Computed values

harmonic transition-state theory on optB88-vdW//rev-vdW-DF2 run on Al(C2H5)Br2* → AlBr2* + C2H5* on aluminum-terminated D0₂₃-phase ZrAl3(110) (remark: the same calculation in rev-vdW-DF2 missed its lab check on barriers; the saddle is mainly another motion than the bond's breaking) finished: log10 of the forward rate constant in s⁻¹ (200 °C) = 8.6, log10 of the forward rate constant in s⁻¹ (300 °C) = 9.2, log10 of the forward rate constant in s⁻¹ (400 °C) = 9.7, log10 of the backward rate constant in s⁻¹ (300 °C, per site at unit coverages) = 10.7, log10 of the reaction probability per collision from the gas (300 °C) = 0.0
B3LYP-D4/C-PCM with no outer waters run on [MoO2(C3H2O4)(C3H3O4)(OH)]²⁻(aq), distorted octahedral, singlet, ligand bound by 3 carboxyl O, protonated at carboxyl O; ligand, in any protonation state: malonate finished: highest harmonic wavenumber = 3266 cm-1
harmonic transition-state theory on r2SCAN+rVV10//rev-vdW-DF2 run on surface reaction Mo(CH2CHCHCH2)3_ads → Mo(CH2CHCHCH2)2(CH2CHCCH2)_ads + H_ads on Mo(110) with 1.7 × 10¹⁴ cm⁻² of preadsorbed CH2CHCHCH2, 1.75 nm² cell (remark: the same calculation in rev-vdW-DF2 missed its lab check on clean surfaces' barriers; any barrier to entering the layer is left out; may be too fast, as any rise to the separated fragments isn't counted) finished: log10 of the reaction probability per collision from the gas (300 °C, if the layer doesn't block it) = 0.0
rev-vdW-DF2 run on SiH3SiHSiH3 on NbSi2(10-12) with Si termination and an Cl precoverage of 9.1 per nm², 1.53 nm² cell (remark: this method missed its lab check on clean surfaces; the surface itself rearranges; the layer rearranges into a higher form than its reference, and a lower one may exist; the layer has a lower arrangement that the search missed; the search may have missed a lower arrangement of the layer; may include a further rebuilding of the surface) finished: formation energy (against SiH4(g) and H2(g)) = 0.03 eV
hybrid DFT (HSE06) run on H interstitial in amorphous In-Sn-O (In:Sn = 5:1), mean over sites, Fermi level at the conduction band minimum, against ½H2 (remark: a learned potential made the glass; not checked against measurements; some of its traps are shallow in r2SCAN, and may ionise in a larger cell) finished: formation energy (charge -1) = 1.05 eV
LAK ΔSCF on r2SCAN geometries run on amorphous multicomponent oxide with In, Ga and Zn cations in a mole ratio of 1:3:2, nearest metal to an H on metal at an O vacancy holding two H (charge +2) (remark: not checked against measurements; a learned potential made the glass; some sites include a lasting rearrangement of the glass) finished: scatter (1σ) of the core-level Ga 2p binding-energy shift (over 7 sites where that is Ga) = 0.44 eV
PBE0-D3(BJ) on r2SCAN+rVV10 geometries run on MgAl2O4 in non-crystalline form, one N2 molecule, at one cell's bottleneck, in a ring of 5 Al, 1 Mg and 6 O atoms, centred 1.71 Å from the nearest atom of the undisturbed glass, closest contact N to O 2.21 Å (remark: not checked against measurements; a learned potential made the glass; bonds of the glass change; the gas is partly an ion, which semilocal DFT favours; a lower path may be missing) finished: barrier to permeation (highest point of the easiest path through the glass, relative to the free gas) = 3.84 eV, barrier to diffusion (highest point of the easiest path through the glass, relative to the lowest site) = 3.13 eV
B3LYP-D4/C-PCM run on the third transition state in the aqueous cleavage of the Ti-O bond of Ti(OH)3-OTi(OH)3 (a cluster model of TiO2) by two HF, 3 further explicit waters, etchant at 1 mol/L, its parts already together, a path on which the metal first binds the new group; at this point: Ti-O breaks finished: Ti-O distance (bond to the leaving group) = 2.864 Å, magnitude of the imaginary frequency = 63 cm-1
harmonic transition-state theory on RPBE//rev-vdW-DF2 run on surface reaction Al(CH3)2_ads → Al(CH3)_ads + CH3_ads over Co(0001) finished: log10 of the forward rate constant in s⁻¹ (200 °C) = 11.1, log10 of the forward rate constant in s⁻¹ (300 °C) = 11.3, log10 of the forward rate constant in s⁻¹ (400 °C) = 11.5, log10 of the backward rate constant in s⁻¹ (300 °C, per site at unit coverages) = 8.2
hybrid DFT (HSE06) run on sapphire (alumina), substitutional Pd impurity at the Al site, charge 0, spin 1/2, about C1 symmetry, nucleus: Pd with 6 O at 1.98 to 2.14 Å, part of the defect and with the most spin (remark: transition-metal guests' couplings missed their lab check; the orbital term is left out, and may be large) finished: axial ¹⁰⁵Pd hyperfine coupling b (A∥ = a + 2b) = -39.6 MHz
harmonic transition-state theory on rev-vdW-DF2 run on N2H4* → NH2NH* + H* on Ru(10-15) precovered with 0.6 cymene nm⁻², 1.69 nm² cell, cymene: p-cymene (remark: this method missed its lab check on clean surfaces' barriers; the search may have missed a lower arrangement of the layer) finished: log10 of the forward rate constant in s⁻¹ (200 °C) = 8.7, log10 of the forward rate constant in s⁻¹ (300 °C) = 9.5, log10 of the forward rate constant in s⁻¹ (400 °C) = 10.1, log10 of the backward rate constant in s⁻¹ (300 °C, per site at unit coverages) = 5.0
r2SCAN+rVV10 run on shorted parallel-plate capacitor made of (0001)-oriented WZ Zn0.67Mg0.33O and (001)-oriented, aluminum-terminated NiAl electrodes, 8 cation planes thick, ordered alloy with zigzag chains of the rarer cation, CsCl-type NiAl strained to fit the film, single domain, at the interface that the polarization points toward (remark: not checked against measurements; an interface reacted; the film reconstructed here) finished: distance from the film's outermost cations to the electrode's first plane = 2.64 Å, buckling of the electrode's first plane = 0.30 Å, Bader charge of the nearer half of the electrode = 3.95 e/nm², mean Bader charge of the film's outermost O = -1.50 e, greatest height of the film's O beyond its outermost cations = 1.57 Å
r2SCAN + T-matrix run on 3C-silicon carbide in F-43m, interstitial N atom, charge +1, 2 unpaired electrons (remark: not checked against measurements; the defect's scattering is probably a little low; a charged defect's resonance can depend on the cell's size; leaves out scattering by the defect's spin or reorientation) finished: lowest resonant phonon-scattering frequency (sharp or broad, from the scattering phase shifts) = 6.8 THz
RPBE//r2SCAN+rVV10 run on rearranged bare monoclinic ZrO2(001) after adsorption of 11.2 HF/nm², removal of one surface atom as ZrF4(g), 1.07 nm² cell (remark: not checked against measurements; a rebuilt layer, which a real surface needn't reach; an upper bound) finished: removal energy (at the easiest site found, with any ligands taken from the surface) = 1.63 eV
rev-vdW-DF2 with spin-orbit coupling run on bilayer of GaSe-type GaInS2 (S-Ga-In-S from the bottom) on GaSe in AbbA CbbC stacking, sites lettered from the bottom, anions in capitals, strained to a common lattice (remark: not checked against measurements) finished: valence band maximum relative to the vacuum above (at 0.14 of the way from Γ to K) = -6.133 eV, share of the valence band maximum on layer 1 from the bottom = 69 %, share of the valence band maximum on layer 2 from the bottom = 31 %, conduction band minimum relative to the vacuum above (at Γ) = -4.959 eV, share of the conduction band minimum on layer 1 from the bottom = 16 %, share of the conduction band minimum on layer 2 from the bottom = 84 %
DFT (r2SCAN) run on non-crystalline Ga-Zn oxide of metal composition Ga:Zn = 1:1, O atom (neighbours Ga at 1.86 Å (which has 5 O), Ga at 1.88 Å (4 O), Zn at 2.03 Å (5 O); 3.64 Å from the defect) at interstitial H (charge -1; as H on metal; nearest metals Zn at 1.6 Å, Zn at 1.8 Å, Ga at 3.1 Å, Ga at 3.2 Å and Zn at 3.3 Å) (remark: such values missed their lab check; a learned potential made the glass; usually not the lowest form at this charge) finished: quadrupole coupling C_Q of ¹⁷O = 4.91 MHz, field-gradient asymmetry η = 0.52
DFT (r2SCAN) run on non-crystalline Ga-Zn oxide of metal composition Ga:Zn = 5:1, Ga atom (bonded to 4 O at 1.81 to 1.88 Å), defect-free, quenched sample 3 (remark: such values missed their lab check; a learned potential made the glass) finished: quadrupole coupling C_Q of ⁷¹Ga = 24.0 MHz, field-gradient asymmetry η = 0.62
harmonic transition-state theory on RPBE//rev-vdW-DF2 run on *Al(CH3CH(CH2)CH3)3Cl → *Al(CH3CH(CH2)CH3)3 + *Cl on RuAl(110) (Al/Ru termination) (remark: the barrier may be too low, as DFT didn't follow the whole path) finished: log10 of the forward rate constant in s⁻¹ (200 °C) = 6.1, log10 of the forward rate constant in s⁻¹ (300 °C) = 7.3, log10 of the forward rate constant in s⁻¹ (400 °C) = 8.2, log10 of the backward rate constant in s⁻¹ (300 °C, per site at unit coverages) = 3.1
RPBE//rev-vdW-DF2 run on CH4 on tetragonal WSi2(112), Si-terminated, precovered with CH3 (4.8 nm⁻²), 1.24 nm² cell (remark: the same calculation in rev-vdW-DF2 missed its lab check on clean surfaces) finished: adsorption energy (negative if bound) = 0.10 eV, change in adsorption energy from the clean surface (positive if weaker) = 0.03 eV
G0W0@ωB97X-D3(BJ)//ωB97X-D3(BJ) run on gaseous Pb(OH)3, name: trihydroxolead (remark: not checked against measurements) finished: binding energy of occupied level 1 (counted from the highest, with levels of like energy grouped) = 9.6 eV, binding energy of occupied level 2 (counted from the highest, with levels of like energy grouped) = 11.1 eV, binding energy of occupied level 3 (counted from the highest, with levels of like energy grouped) = 11.5 eV, binding energy of occupied level 4 (counted from the highest, with levels of like energy grouped) = 11.8 eV, binding energy of occupied level 5 (counted from the highest, with levels of like energy grouped) = 12.2 eV, binding energy of occupied level 6 (counted from the highest, with levels of like energy grouped) = 12.4 eV
rev-vdW-DF2 run on atomic H on Si-terminated PtSi(011) (b < a < c setting) with 10.1 Si per nm² preadsorbed, 1.58 nm² cell finished: net Bader charge on the adsorbate = -0.62 e, work function change on adsorption = 0.03 eV, highest harmonic wavenumber of the adsorbate = 2013 cm-1
HSE06-D3//r2SCAN+rVV10 run on SiMe3(OH) adsorbed on bare monoclinic HfO2(-111), coverage 0.76 per nm², intact (remark: not checked against measurements; at best metastable, as a reacted form is lower in r2SCAN+rVV10) finished: adsorption energy (negative if bound) = -1.72 eV
r2SCAN-D4//ωB97X-D3(BJ) run on gas-phase ion-pair formation e⁻ + Cr(CO)5(NCMe) → Cr(CO)5⁻ + MeCN⁺ + e⁻, NCMe: acetonitrile (remark: not checked against measurements; the double hybrid and the other functionals disagree) finished: thermochemical threshold energy at 0 K = 10.65 eV
DFT (r2SCAN) run on GaAs (gallium arsenide) in F-43m, undissociated screw dislocation with interstitial Li at its core,, Burgers vector 1/2⟨110⟩, line along ⟨110⟩, core structure: glide set, reconstructed with a double period, one defect per 16.0 Å of line (remark: this method missed its lab check in Si) finished: binding energy to the dislocation (positive if they attract, Fermi level at mid-gap, charge 0 at the core and +1 in the bulk) = 0.67 eV, binding energy to the dislocation (positive if they attract, charge +1) = 0.51 eV
harmonic transition-state theory on r2SCAN+rVV10//rev-vdW-DF2 run on elementary step Ir(1,5-cyclooctadiene)(cyclopentadienyl)* → Ir(cyclo[CCH2CH2CHCHCH2CH2CH])(cyclopentadienyl)* + H* over Ir(211), cod: 1,5-cyclooctadiene (remark: the same calculation in rev-vdW-DF2 missed its lab check on barriers; the barrier may be far too high, as the path may not begin at the reactant's lowest pose) finished: log10 of the backward rate constant in s⁻¹ (300 °C, per site at unit coverages) = -10.8
hybrid DFT (HSE06) run on Si3N4 on Si(001), N atom (bonded to 1 H at 1.02 Å and 2 Si at 1.71 to 1.76 Å; 3.2 Å from the defect's centre; 0.2 Å into the amorphous Si3N4 from the interface) at interstitial H (charge +1; 0.9 Å into the amorphous Si3N4 from the interface) in a stack (remark: one small model of the interface; a bond of the stack has broken) finished: intrinsic-atomic-orbital (IAO) charge of N (ground state) = -0.99 e
PBEsol on r2SCAN geometries run on Ni2Al3 in P-3m1, Be migration by the vacancy mechanism, on Al's site, paired with a vacancy of Al (remark: not checked against measurements) finished: solute-vacancy binding energy (positive if they attract) = 0.03 eV
DFT (r2SCAN) run on YAG garnet, substitutional Be impurity at the Y site (remark: this charge state isn't settled) finished: distance from the Be atom to its nearest neighbour, O (charge +2) = 1.71 Å, displacement of the Be atom from the lattice site (charge +2) = 0.79 Å, distance from the Be atom to its nearest neighbour, O (charge 0) = 1.59 Å, displacement of the Be atom from the lattice site (charge 0) = 1.31 Å, distance from the Be atom to its nearest neighbour, O (charge -1) = 1.59 Å, displacement of the Be atom from the lattice site (charge -1) = 1.26 Å
PBE0-D3(BJ) on r2SCAN+rVV10 geometries run on amorphous SiO2 of ordinary density, built by bond switching, reaction Si-O + HBr → Si-Br + H-O of one molecule with one Si-O bond, at one 1.64 Å bond picked for a low transition state, with the attacked Si bonded to 4 O, and the leaving O to 2 Si at an angle of 113° to the bond (remark: barely checked against measurements; the glass is a bond-switching model; probably about 0.2 eV too low, to judge by coupled cluster on molecules; the highest of 2 saddles) finished: transition-state energy (relative to the free gas and the empty glass) = 0.60 eV, activation barrier (from the molecule's lowest state beside the bond) = 0.86 eV
r2SCAN+rVV10 run on polar orthorhombic (Pca21) HfO2 with La on 6.25% of the cation sites and compensating vacancies on 1.56% of the O sites, (111) film at -2% biaxial strain, one quasi-random Hf30La2O63 cell, uniform polarization reversal with the polar and spacer layers swapping roles (remark: this method missed its lab check; real films switch at far lower fields) finished: intrinsic coercive field from the path's steepest slope (forward) = 8.6 MV/cm, intrinsic coercive field from the path's steepest slope (backward) = 8.4 MV/cm
LAK on r2SCAN geometries run on non-crystalline In-Zn oxide of metal composition In:Zn = 1:1, Zn atom (bonded to 4 O; 2.89 Å from the defect) at interstitial H (charge -1; as a hydroxyl; nearest metals In at 2.6 Å, Zn at 2.6 Å, In at 2.6 Å, In at 2.9 Å and Zn at 2.9 Å) (remark: such values missed their lab check; a learned potential made the glass; metals trap two of the electrons, and in HSE06 such forms are almost never as stable as charge +1; includes a lasting rearrangement of the glass) finished: quadrupole coupling C_Q of ⁶⁷Zn = 21.3 MHz
binary-encounter-Bethe (BEB) theory on G0W0 levels//ωB97X-D3(BJ) run on gaseous SiCl(OH), name: chloro(hydroxo)silicon (remark: not checked against measurements) finished: electron-impact ionization rate coefficient (Maxwellian electrons, kT = 2 eV) = 2.1e-16 m³/s, electron-impact ionization rate coefficient (Maxwellian electrons, kT = 3 eV) = 1.8e-15 m³/s, electron-impact ionization rate coefficient (Maxwellian electrons, kT = 5 eV) = 1.2e-14 m³/s, electron-impact ionization rate coefficient (Maxwellian electrons, kT = 10 eV) = 6.1e-14 m³/s